Simulation summary

At the hybrid DFT (HSE06) level, an O atom (bonded to 1 B at 1.35 Å and 1 Si at 1.67 Å with an angle of 136°; bonded to the added B; 0.3 Å into the Si from the Si/SiO2 interface at the channel's lower face) at a Si dangling bond (backed by two Si and one O) with B in place of the Si (charge 0; 1.0 Å into the Si from the Si/SiO2 interface at the channel's lower face) in a stack of La-doped HfO2/SiO2 on Si(001) (remark: one small model of the interface) shows an intrinsic-atomic-orbital (IAO) charge of O (ground state) of -0.62 e.

At the hybrid DFT (HSE06) level, an O atom (bonded to 1 H at 0.97 Å, 1 Ga at 2.08 Å, 1 Zn at 2.23 Å and 1 In at 2.26 Å; bonded to the added H; 0.9 Å into the amorphous InGaZnO4 from the interface) at an O vacancy with added H and F (charge +2; 0.6 Å into the amorphous InGaZnO4 from the interface) in a stack of a-Al2O3-coated a-InGaZnO4 (remark: one small model of the interface; includes a wider rearrangement of the stack; an unsure alignment) shows an intrinsic-atomic-orbital (IAO) charge of O (ground state) of -0.80 e.